Calculated properties

Q: What does r²SCAN+rVV10 give for ordered CdSn0.5Si0.5As2 (I-4, No. 82)?
A: The elastic constant (C16) is 0.6 GPa.

Task: estimate the DFT (r2SCAN) result for Y5Ge3C (P6_3/mcm, No. 193).
Answer: volume 22.6 Å³ per atom